Computed values

When Ag₂GeS₃ (Cmc2₁, no. 36) is calculated with DD-r²SCANH with spin-orbit coupling, the energy by which the lowest direct gap exceeds the band gap with the DD-r2SCANH functional is 0.16 eV.

We ran DD-r²SCANH with spin-orbit coupling on Mg4ZnSe5 (R3m) and found that its energy by which the lowest direct gap exceeds the band gap with the DD-r2SCANH functional is 0.00 eV.

We ran DD-r²SCANH with spin-orbit coupling on Sc₆WO₁₂ (R3̄, no. 148) and found that its energy by which the lowest direct gap exceeds the band gap with the DD-r2SCANH functional is 0.06 eV.

We ran DD-r²SCANH with spin-orbit coupling on pyrite-type zinc diselenide and found that its energy by which the lowest direct gap exceeds the band gap with the DD-r2SCANH functional is 0.23 eV.

When Li2Ga2GeS6 (Fdd2) is calculated with DD-r²SCANH with spin-orbit coupling, the energy by which the lowest direct gap exceeds the band gap with the DD-r2SCANH functional is 0.15 eV.

We ran DD-r²SCANH with spin-orbit coupling on Na2In2GeS6 (Cc) and found that its energy by which the lowest direct gap exceeds the band gap with the DD-r2SCANH functional is 0.00 eV.

We ran DD-r²SCANH on polar Dion–Jacobson phase CsNdNb₂O₇ (remark: 4f levels left out) and found that its energy by which the lowest direct gap exceeds the band gap with the DD-r2SCANH functional is 0.05 eV.

When ordered Mg₀.₅Hg₀.₅F₂ (P2₁/c, no. 14) is calculated with DD-r²SCANH with spin-orbit coupling, the energy by which the lowest direct gap exceeds the band gap with the DD-r2SCANH functional is 0.09 eV.

When Ca2La2MgTi3O12 (P-1) is calculated with DD-r²SCANH with spin-orbit coupling, the energy by which the lowest direct gap exceeds the band gap with the DD-r2SCANH functional is 0.00 eV.

We ran DD-r²SCANH with spin-orbit coupling on SrTe₃O₈ (P4₂/m, no. 84) and found that its energy by which the lowest direct gap exceeds the band gap with the DD-r2SCANH functional is 0.05 eV.

When copper(I) tetracyanoborate (P4̄3m, no. 215) is calculated with DD-r²SCANH with spin-orbit coupling, the energy by which the lowest direct gap exceeds the band gap with the DD-r2SCANH functional is 0.15 eV.

When Sr4Ti3O10 (I4/mmm) is calculated with DD-r²SCANH with spin-orbit coupling, the energy by which the lowest direct gap exceeds the band gap with the DD-r2SCANH functional is 0.32 eV.

We ran DD-r²SCANH with spin-orbit coupling on BaSi₇P₁₀ (P1, no. 1) and found that its energy by which the lowest direct gap exceeds the band gap with the DD-r2SCANH functional is 0.10 eV.

When Ba2CaTeO6 (Fm-3m) is calculated with DD-r²SCANH with spin-orbit coupling, the energy by which the lowest direct gap exceeds the band gap with the DD-r2SCANH functional is 0.00 eV.

We ran DD-r²SCANH with spin-orbit coupling on K₂CdO₂ (Pbcn, no. 60) and found that its energy by which the lowest direct gap exceeds the band gap with the DD-r2SCANH functional is 0.06 eV.

We ran DD-r²SCANH with spin-orbit coupling on BaMo₂O₄(PO₄)₂ (P2₁/c, no. 14) and found that its energy by which the lowest direct gap exceeds the band gap with the DD-r2SCANH functional is 0.07 eV.

We ran DD-r²SCANH with spin-orbit coupling on cubic disilver tungstate and found that its energy by which the lowest direct gap exceeds the band gap with the DD-r2SCANH functional is 0.00 eV.

When HAsO2 (Pna21) is calculated with DD-r²SCANH with spin-orbit coupling, the energy by which the lowest direct gap exceeds the band gap with the DD-r2SCANH functional is 0.06 eV.

We ran DD-r²SCANH with spin-orbit coupling on ordered MoTe₀.₅Se₁.₅ (P3m1, no. 156) and found that its energy by which the lowest direct gap exceeds the band gap with the DD-r2SCANH functional is 0.15 eV.

We ran DD-r²SCANH with spin-orbit coupling on Y2Mo4O15 (P21/c) and found that its energy by which the lowest direct gap exceeds the band gap with the DD-r2SCANH functional is 0.06 eV.

We ran DD-r²SCANH with spin-orbit coupling on Cs2NaInCl6 (Fm-3m) and found that its energy by which the lowest direct gap exceeds the band gap with the DD-r2SCANH functional is 0.00 eV.

When Li2Ca2Ge5O13 (P-1) is calculated with DD-r²SCANH with spin-orbit coupling, the energy by which the lowest direct gap exceeds the band gap with the DD-r2SCANH functional is 0.02 eV.

We ran DD-r²SCANH on karrooite (magnesium dititanate) (Cmcm, no. 63) and found that its energy by which the lowest direct gap exceeds the band gap with the DD-r2SCANH functional is 0.05 eV.

When zinc carbodiimide (I4̄2d, no. 122) is calculated with DD-r²SCANH with spin-orbit coupling, the energy by which the lowest direct gap exceeds the band gap with the DD-r2SCANH functional is 0.43 eV.

We ran DD-r²SCANH with spin-orbit coupling on Sr3Sn2O7 (Cmcm) and found that its energy by which the lowest direct gap exceeds the band gap with the DD-r2SCANH functional is 0.13 eV.

We ran DD-r²SCANH with spin-orbit coupling on AgAuO₂ (P2₁/c, no. 14) and found that its energy by which the lowest direct gap exceeds the band gap with the DD-r2SCANH functional is 0.28 eV.

When wolframite-type indium orthoniobate is calculated with DD-r²SCANH with spin-orbit coupling, the energy by which the lowest direct gap exceeds the band gap with the DD-r2SCANH functional is 0.15 eV.

When thorium nitride chloride (P4/nmm, no. 129) is calculated with DD-r²SCANH with spin-orbit coupling, the energy by which the lowest direct gap exceeds the band gap with the DD-r2SCANH functional is 0.31 eV.

We ran DD-r²SCANH with spin-orbit coupling on SrSiN2 (P21/c) and found that its energy by which the lowest direct gap exceeds the band gap with the DD-r2SCANH functional is 0.15 eV.

We ran DD-r²SCANH with spin-orbit coupling on Tl₃SiTe₃ (P1̄, no. 2) and found that its energy by which the lowest direct gap exceeds the band gap with the DD-r2SCANH functional is 0.03 eV.

We ran DD-r²SCANH with spin-orbit coupling on LiAlTe2 (I-42d) and found that its energy by which the lowest direct gap exceeds the band gap with the DD-r2SCANH functional is 0.00 eV.

When zinc-blende beryllium monosulfide is calculated with DD-r²SCANH, the energy by which the lowest direct gap exceeds the band gap with the DD-r2SCANH functional is 2.80 eV.